{"compound": "HfO2 on Si(001)", "system": "Si atom (bonded to 1 F at 1.61 Å and 3 Si at 2.34 to 2.40 Å; bonded to the added F; 0.7 Å into the Si from the interface) at a Si dangling bond (backed by three Si) with added F (charge 0; 0.1 Å into the amorphous HfO2 from the interface) in a stack", "method": "HSE06", "remark": "one small model of the interface", "IAO atomic charge of silicon in the electronic ground state [e]": 0.57}
{"compound": "HfO2/SiO2 on Si(001)", "system": "Si atom (bonded to 3 O at 1.66 to 1.84 Å and 1 Hf at 2.80 Å; 1.3 Å from the defect's centre; 0.7 Å into the amorphous SiO2 from the SiO2/HfO2 interface nearest the channel's upper face) at an O vacancy (charge 0; 0.1 Å into the amorphous HfO2 from the SiO2/HfO2 interface nearest the channel's upper face) in a stack", "method": "HSE06", "remark": "one small model of the interface; includes a wider rearrangement of the stack; atoms move off their sites", "IAO atomic charge of silicon in the electronic ground state [e]": 1.07}
{"compound": "Si(001) with an overlayer of Al₂O₃", "system": "Si atom (bonded to 1 F at 1.60 Å, 1 O at 1.65 Å and 2 Si at 2.31 to 2.33 Å; bonded to the added F; 0.8 Å into the Si from the interface) at a Si dangling bond (backed by two Si and one O) with added F (charge 0; 0.2 Å into the Si from the interface) in a stack", "method": "HSE06", "remark": "one small model of the interface", "IAO atomic charge of silicon in the electronic ground state [e]": 1.11}
{"compound": "Si(001) with an overlayer of Si₃N₄", "system": "Si atom (bonded to 3 Si at 2.34 to 2.43 Å; 2.2 Å from the defect's centre; 5.2 Å into the Si from the interface) at a Si vacancy (charge 0; 3.8 Å into the Si from the interface) in a stack", "method": "HSE06", "remark": "one small model of the interface; atoms move off their sites", "IAO atomic charge of silicon in the electronic ground state [e]": -0.05}
{"compound": "Al₀.₂₅Ga₀.₇₅N with Si₃N₄ films on its polar faces", "system": "Si atom (bonded to 4 N at 1.71 to 1.78 Å; 3.4 Å from the defect's centre; 3.2 Å into the amorphous Si3N4 from the interface at the N face (000-1) of Al0.25Ga0.75N) at an N vacancy (charge +3; 4.0 Å into the amorphous Si3N4 from the interface at the N face (000-1) of Al0.25Ga0.75N) in a stack", "method": "HSE06", "remark": "one small model of the interface", "IAO atomic charge of silicon in the electronic ground state [e]": 1.44}
{"compound": "SiO₂ on the basal planes of 4H-SiC", "system": "Si atom (bonded to 3 C at 1.86 to 1.88 Å; 2.7 Å from the defect's centre; 0.9 Å into the 4H-SiC from the interface at the Si face (0001) of 4H-SiC) at interstitial H (charge 0; spin moment 1 μB; 1.2 Å into the amorphous SiO2 from the interface at the Si face (0001) of 4H-SiC) in a stack", "method": "HSE06", "remark": "one small model of the interface", "IAO atomic charge of silicon in the electronic ground state [e]": 0.76}
{"compound": "Si(110) with an overlayer of SiO₂", "system": "Si atom (bonded to 1 P at 2.34 Å and 3 Si at 2.35 to 2.40 Å; bonded to the added P; 0.8 Å into the Si from the interface) at a Si dangling bond (backed by two O and one Si) with P in place of the Si (charge 0; 1.5 Å into the amorphous SiO2 from the interface) in a stack", "method": "HSE06", "remark": "one small model of the interface", "IAO atomic charge of silicon in the electronic ground state [e]": -0.14}
{"compound": "Si4O5N2 on Si(001)", "system": "Si atom (bonded to 3 O at 1.64 to 1.66 Å and 1 Si at 2.48 Å; 1.3 Å from the defect's centre; 4.2 Å into the amorphous Si4O5N2 from the interface) at an O vacancy (charge 0; 4.2 Å into the amorphous Si4O5N2 from the interface) in a stack", "method": "HSE06", "remark": "one small model of the interface", "IAO atomic charge of silicon in the electronic ground state [e]": 1.39}
{"compound": "m-HfO₂(001) on a-SiO₂", "system": "Si atom (bonded to 4 O at 1.57 to 1.88 Å; 1.7 Å from the defect's centre; 3.8 Å into the amorphous SiO2 from the interface) at an O vacancy (charge +2; 4.6 Å into the amorphous SiO2 from the interface) in a stack", "method": "HSE06", "remark": "one small model of the interface", "IAO atomic charge of silicon in the electronic ground state [e]": 1.85}
{"compound": "ZrO2/SiO2 on Si(001)", "system": "Si atom (bonded to 3 Si at 2.33 to 2.42 Å; 0.0 Å from the defect's centre; 0.7 Å into the Si from the Si/SiO2 interface at the channel's lower face) at a Si dangling bond (backed by three Si) (charge 0; spin moment 1 μB; 0.7 Å into the Si from the Si/SiO2 interface at the channel's lower face) in a stack", "method": "HSE06", "remark": "one small model of the interface", "IAO atomic charge of silicon in the electronic ground state [e]": -0.05}
{"compound": "GaN with Si₃N₄ films on its polar faces", "system": "Si atom (bonded to 1 O at 1.64 Å and 3 N at 1.75 to 1.80 Å; bonded to the added O; 1.0 Å into the amorphous Si3N4 from the interface at the N face (000-1) of GaN) at a Si dangling bond (backed by three N) with added OH (charge 0; 1.4 Å into the amorphous Si3N4 from the interface at the N face (000-1) of GaN) in a stack", "method": "HSE06", "remark": "one small model of the interface", "IAO atomic charge of silicon in the electronic ground state [e]": 1.56}